## Ag$_6$Pb$_6$Au$_2$BiSb (space group Amm2, #38)
PET-OMat-S (machine-learned potential) results
remark: doubtful: the cell and its end members may not have kept one structure
E$_{mix}$ (ref. Ag$_3$Pb$_3$AuSb and Ag$_3$Pb$_3$AuBi, both Pmm2): 1.040 meV atom⁻¹